Calculated properties

RPBE//PBE0-D3(BJ) run on the gas-phase reaction Pt(CH3)2(cod) → Pt(CH3)(cod) + CH3, cod: 1,5-cyclooctadiene (remark: not checked against measurements) finished: 298 K enthalpy of reaction = 252.5 kJ/mol
ωB97X-D3(BJ) run on gaseous VH2⁺, quintet, rearranged, cation of: vanadium dihydride finished: harmonic normal-mode frequency no. 1 of 3 counted from the lowest = 954 1/cm, harmonic normal-mode frequency no. 2 of 3 counted from the lowest = 1318 1/cm, harmonic normal-mode frequency no. 3 of 3 counted from the lowest = 4068 1/cm